Simulation summary

Cu self-diffusion along the Σ13 (431)[-111] symmetric tilt grain boundary in fcc Cu by GGA-PBEsol (remark: the same calculation in r2SCAN missed its lab check) -> total activation energy for diffusion along [-111] 1.18 eV, total activation energy for diffusion along [2-57] 1.18 eV, activation energy difference relative to bulk diffusion, along the easiest direction -0.89 eV